First-principles data

We ran r2SCAN+rVV10 on a Si atom (bonded to 2 H and 2 N, and to Si of the surface) of intact adsorbed SiH2(NEt2)2 on bare Si(100), with buckled dimers (p(2×2)) (coverage 0.42 per nm²) (remark: partly dissociated, with a bond stretched by over 18%; at best metastable, as a reacted form is lower) and found that its minimum bond distance r_min(Si–H) is 1.48 Å, its longest Si–H bond length is 1.50 Å, its minimum bond distance r_min(Si–N) is 2.08 Å, its longest Si–N bond length is 2.15 Å, its silicon–silicon bond length to the surface is 2.38 Å and its vertical offset Δz from the highest non-H atom of the pre-adsorption surface is 1.6 Å. When a Si atom (bonded to 3 H and N) of intact adsorbed SiH3(NiPr2) on bare AlN(10-10) surface (at a coverage of 1.08/nm²) is calculated with r2SCAN+rVV10 (remark: at best metastable, as a reacted form is lower), the minimum bond distance r_min(Si–H) is 1.46 Å, the longest Si–H bond length is 1.51 Å, the Si–N bond length is 1.79 Å and the vertical offset Δz from the highest non-H atom of the pre-adsorption surface is 2.6 Å.